First-principles data

MgHf4Co5 (space group P4/mmm); r²SCAN; Bader volume averaged over Mg sites 5.8 Å³; Bader volume averaged over Hf sites 14.0 Å³; Bader volume averaged over Co sites 18.9 Å³
PdTiTe2 (space group P21/c); r²SCAN+rVV10; Bader volume averaged over Pd sites 19.0 Å³; Bader volume averaged over Ti sites 10.9 Å³; Bader volume averaged over Te sites 34.8 Å³
CeCuInS3 (space group #63); r²SCAN; Bader volume averaged over Ce sites 18.2 Å³; Bader volume averaged over Cu sites 13.1 Å³; Bader volume averaged over In sites 28.2 Å³; Bader volume averaged over S sites 27.8 Å³
Sr3Cu2TaO9 (space group #164); r²SCAN; Bader volume averaged over Sr sites 15.4 Å³; Bader volume averaged over Cu sites 7.1 Å³; Bader volume averaged over Ta sites 8.7 Å³; Bader volume averaged over O sites 12.0 Å³
K5AtO6 (space group #12); r²SCAN; Bader volume averaged over K sites 20.2 Å³; Bader volume averaged over At sites 11.8 Å³; Bader volume averaged over O sites 17.1 Å³
LiPdIO6 (space group #163); r²SCAN; Bader volume averaged over Li sites 3.6 Å³; Bader volume averaged over Pd sites 10.9 Å³; Bader volume averaged over I sites 8.7 Å³; Bader volume averaged over O sites 13.6 Å³
Cs6AgBr5 (space group #12); r²SCAN+rVV10; Bader volume averaged over Cs sites 41.7 Å³; Bader volume averaged over Ag sites 54.5 Å³; Bader volume averaged over Br sites 49.0 Å³
Mn2Zr3Se8 (space group C2/m); r²SCAN+rVV10; Bader volume averaged over Mn sites 12.3 Å³; Bader volume averaged over Zr sites 13.4 Å³; Bader volume averaged over Se sites 31.4 Å³